[HSE06+D3(BJ)//r²SCAN+rVV10] cluster of 2 Co atoms on the 2×1-reconstructed Si(100) surface with one H adsorbed on each dimer atom, lowest form found, including any reaction with the surface (remark: the same calculation in r2SCAN+rVV10 missed its lab check; an atom lies within the surface; it reacts with the surface, and a lower structure may well be missing): energy released per atom when isolated adatoms aggregate into the cluster (positive if exothermic) = 0.24 eV, binding energy per atom relative to free atoms (positive = bound) = 2.32 eV
[rev-vdW-DF2] Sb_5 cluster on α-cristobalite SiO2(101) with 4.9 single silanols per nm², lowest form found, unreacted with the surface (remark: the same calculation in r2SCAN+rVV10 missed its lab check): energy released per atom when isolated adatoms aggregate into the cluster (positive if exothermic) = 2.20 eV, adatom detachment energy (one atom, final state an isolated adatom) = 1.61 eV, binding energy per atom relative to free atoms (positive = bound) = 2.39 eV, fragmentation energy into adsorbed clusters of 3 and 2 atoms = 2.12 eV
[r²SCAN+rVV10] a 4-atom Ir cluster on TiN(111), with a full layer of O in the places of the next N, lowest form found, unreacted with the surface (remark: this method missed its lab check; rests on an intact structure that is metastable against reacting with the surface; an idealized termination): energy released per atom when isolated adatoms aggregate into the cluster (positive if exothermic) = 2.50 eV, adatom detachment energy (one atom, final state an isolated adatom) = 3.58 eV, fragmentation energy into adsorbed clusters of 2 and 2 atoms = 4.05 eV
[PBEsol] a 2-atom Ir cluster on Ru(0001), lowest form found, unreacted with the surface (remark: the same calculation in r2SCAN+rVV10 missed its lab check): energy released per atom when isolated adatoms aggregate into the cluster (positive if exothermic) = 0.24 eV, adatom detachment energy (one atom, final state an isolated adatom) = 0.48 eV, E_f/atom, referenced to the bulk metal = 1.26 eV, binding energy per atom relative to free atoms (positive = bound) = 7.11 eV